[MACE-MPA-0+D3(BJ) (machine-learned potential)] ordered CoGe0.5Si0.5 (space group R3), neutral vacancy on the Co sublattice (site 3 of 4), supercell size: 32 atoms, reference: pure elements: formation energy = 1.49 eV
[r²SCAN] YScSb2 (space group P-3m1), neutral Sc vacancy, 36-atom cell, from the pure elements: formation energy = 4.47 eV
[MS1] ordered In0.75Al0.25Sb (space group P3m1), neutral vacancy on the Sb sublattice (site 4 of 4), supercell size: 32 atoms, reference: pure elements (remark: doubtful: it includes the strain energy of another functional's geometry): formation energy = 2.45 eV
[r²SCAN+D3(BJ)-ATM] Ca2RuZn3 intermetallic (space group R-3m), neutral H interstitial, supercell size: 24 atoms, reference: pure elements: formation energy = -0.32 eV